Crystal, System, Method, Remark, Binding energy offset of the aluminum 2p3/2 photoemission peak from the substrate's own peak [eV]
clean RuAl(110) surface, "surface Al atom (bonded to 6 Ru and 2 Al, and to F of the adsorbate; 0.2 Å above the adsorbate-free surface's top heavy atom; one of 2 alike) beside intact adsorbed TiF4, areal coverage of 1.00 per square nanometer", RPBE ΔSCF on r2SCAN+rVV10 geometries, "its lab check passed, but had no case like this", 0.72